DFT results

r2SCAN run on Ge2 Ni8 Pt1 (Immm, #71) finished: electronic DOS at the Fermi energy = 0.85 per eV per atom
r2SCAN run on Co1 Ga1 In1 La2 (P4/mmm, #123) finished: electronic DOS at the Fermi energy = 0.54 per eV per atom
r2SCAN run on La6 Rh1 Sn2 (P-62m, #189) finished: electronic DOS at the Fermi energy = 0.96 per eV per atom
r2SCAN run on Ca1 Ga11 Pd1 (C2/m, #12) finished: electronic DOS at the Fermi energy = 0.31 per eV per atom
r2SCAN+rVV10 run on Ce2 Cs3 S6 Zr1 (C2/m, #12) finished: electronic DOS at the Fermi energy = 0.48 per eV per atom
r2SCAN run on Ba1 Ni5 Si3 (Cmcm, #63) finished: electronic DOS at the Fermi energy = 0.46 per eV per atom
r2SCAN run on Pd1 Sb7 Zr3 (Pnma, #62) finished: electronic DOS at the Fermi energy = 0.28 per eV per atom
r2SCAN run on Mg1 Mn1 Pd2 (I4/mmm, #139) finished: electronic DOS at the Fermi energy = 0.27 per eV per atom
r2SCAN run on Ni6 Si1 Y12 (Im-3, #204) finished: electronic DOS at the Fermi energy = 0.90 per eV per atom
r2SCAN run on B4 Os1 Tb1 (Pbam, #55) finished: electronic DOS at the Fermi energy = 0.13 per eV per atom
r2SCAN run on Ni6 Sb1 Y12 (Im-3, #204) finished: electronic DOS at the Fermi energy = 0.90 per eV per atom
r2SCAN run on Au1 C4 Sc6 (Cmcm, #63) finished: electronic DOS at the Fermi energy = 0.29 per eV per atom